NaLiTa2O6 (R3, rhombohedral) | PBE | single-crystal elastic constant C13: 62.66 GPa | single-crystal elastic constant C33: 221.0 GPa | single-crystal elastic constant C44: 64.60 GPa | Hill-averaged Poisson ratio: 0.226 | isotropic aggregate V_P: 5.401 km/s | S-wave velocity of the polycrystalline material: 3.215 km/s
Ru2GeO (P-6m2, hexagonal) | r²SCAN+rVV10 | density of states within about 0.2 eV of the Fermi energy: 0.978 states/eV per atom
Ti3Mo3C2N4 (P-3m1, trigonal), +2.4% shear strain between [11-20] and [1-100] | PBE | density of states within about 0.4 eV of the Fermi energy: 0.459 states/eV per atom
Ti2NbMoO8 (Pm, monoclinic) | PBE (remark: doubtful) | magnetic moment: 0.1 Bohr magnetons per atom